When the etch step (*O)3SiF + HF(g) + H2O(g) → (*O)2SiF2 + *OH + H2O(g) (HF breaking the Si-O back bond, with H2O as the proton's relay; biaxially strained by -4%) on α-cristobalite SiO2(101) with 4.9 single silanols per nm² (1.50 nm² cell) is calculated with rev-vdW-DF2//r2SCAN+rVV10 (remark: not checked against measurements), the pre-reaction coadsorption energy of the two molecules (negative values indicate binding) is -1.21 eV, the ΣE(isolated products) − ΣE(isolated reactants) is 0.24 eV, the E(separated products) − E(separated reactants) at the best site found is -0.42 eV and the energy of reaction from infinitely separated reactants to surface-bound products prior to desorption is -0.08 eV.
We ran rev-vdW-DF2//r2SCAN+rVV10 on the reaction N-Zr(C5H5)(NMe2)2* + NH3 + NH3 → N-Zr(C5H5)(NH2)(NMe2)* + HNMe2 + NH3 (co-reactant's ligand exchange; following N-H* + ZrCp(NMe2)3 → N-Zr(C5H5)(NMe2)2* + HNMe2; the grafted Zr is bonded to one NH of the surface) on (0001) surface of β-Si3N4 covered with NH2 (6.0 nm⁻²) and NH (6.0 nm⁻²) (1.50 nm² supercell) (remark: not checked against measurements) and found that its joint adsorption energy of both molecules before reaction, negative if bound is -0.58 eV, its final-state energy with the by-product desorbed, referenced to the isolated reactants is 0.23 eV, its reaction energy at the best site found, after byproduct desorption and relative to the separated reactants is -0.06 eV, its net energy change for adsorption plus surface reaction, starting from separated reactants and excluding product desorption is -0.29 eV and its combined desorption energy of both gaseous products is 0.52 eV.